DFT results

compound  functional  remark  barrier height from the separately adsorbed reactants [eV]
*CH3C + *O → *CH2C + *OH on Rh(100)  r2SCAN+rVV10//rev-vdW-DF2  the same calculation in rev-vdW-DF2 missed its lab check  1.38